First-principles data

Q: What does HSE06 hybrid DFT give for Er2S3 (erbium sulfide) in Pnma, no. 62 (remark: 4f levels left out)?
A: The calculated E_gap is 1.38 eV.
In experiments on Er2S3 (monoclinic, P21/m), the band gap is 2.58 eV (single crystal).

Q: What does HSE06 hybrid DFT give for pyrochlore La2Hf2O7?
A: The calculated E_gap is 5.98 eV.
In the lab, La2Hf2O7 (pyrochlore, Fd-3m) shows an optical gap of 5.55 eV (film, indirect, annealed at 950 C, transmittance Tauc plot).

Q: What does HSE06 hybrid DFT give for kesterite Cu2ZnSiS4 in I-4?
A: The calculated E_gap is 2.99 eV.
In experiments on Cu2ZnSiS4 (β), the optical gap is 3.2 eV (powder, approximate, absorption edge of α/β mixture, diffuse reflectance).

Q: What does r2SCAN meta-GGA give for Cs2InGaF6 in R3?
A: The calculated E_gap is 4.58 eV.

Task: estimate the HSE06 hybrid DFT result for Ca3 O5 Si1 in P4/ncc, no. 130.
Answer: calculated E_gap 5.72 eV

Q: What does r2SCAN+rVV10 give for Bi3SbS6 in R-3m?
A: The calculated E_gap is 0.71 eV.

Task: estimate the G0W0 with spin-orbit coupling result for As2 F6 Mg3 O6 Sb2 in Fmm2, no. 42.
Answer: calculated E_gap 6.12 eV

Task: estimate the r2SCAN+rVV10 result for Ag2In2TeS3 in C2.
Answer: calculated E_gap 0.73 eV

Task: estimate the r2SCAN+rVV10 result for YAlTe3 (yttrium aluminum telluride) in Cmc2_1, no. 36.
Answer: calculated E_gap 1.27 eV

Task: estimate the HSE06+D3 result for Cd3 Cl4 H2 O2 in R-3m, no. 166.
Answer: calculated E_gap 1.91 eV

Q: What does HSEsol give for zinc-blende InAs in F-43m?
A: The calculated E_gap is 0.42 eV.
Experimentally, it has a band gap of 0.36 eV (sphalerite, at Γ).

Task: estimate the r2SCAN meta-GGA result for Rb2TiO3 (rubidium titanium oxide) in Cmcm, no. 63.
Answer: calculated E_gap 4.03 eV

Task: estimate the HSE06 hybrid DFT result for Ge1 O6 Ta2 in C2/c, no. 15.
Answer: calculated E_gap 3.46 eV

Task: estimate the GW (G₀W₀@r2SCAN) result for SmZrO2N in Pmn21 (remark: 4f levels left out).
Answer: calculated E_gap 4.03 eV

Q: What does r2SCAN+rVV10 give for Cu1 Hg2 Mg8 Mo1 Te12 in P1, no. 1?
A: The calculated E_gap is 0.40 eV.

Q: What does r2SCAN+rVV10 give for HfNi6InGa6 intermetallic in R-3m, no. 166?
A: The calculated E_gap is 0.00 eV.